First-principles data

BaCu2SiS4 (I222), electrons / HSE06 with spin–orbit coupling / peak relaxation-time-normalized power factor at 300 K: 3.7 ×10¹⁰ W/(m K² s) / peak relaxation-time-normalized power factor at 600 K: 12 ×10¹⁰ W/(m K² s) / peak relaxation-time-normalized power factor at 900 K: 21 ×10¹⁰ W/(m K² s)
A15 Mo3Al (Pm-3n) / r2SCAN meta-GGA / transition temperature Tc calculated with μ* set to 0.10: 0.33 K / transition temperature Tc calculated with μ* set to 0.16: 0.00 K